At the ωB97X-V level, the product complex of the gas-phase ligand exchange MoO2(acac)2 + AlH3 → MoH(O)2(acac) + AlH2(acac) (singlet; acac: acetylacetonate) shows a Mo···Al separation in the additional bonding contact between the reactants of 2.92 Å, a Mayer bond order for the additional inter-reactant Mo-Al bond of 0.23, a Mo···H separation in the additional bonding contact between the reactants of 2.05 Å, a Mayer bond order for the additional inter-reactant Mo-H bond of 0.39, an O···Al separation in the additional bonding contact between the reactants of 2.00 Å and a Mayer bond order for the additional inter-reactant O-Al bond of 0.49.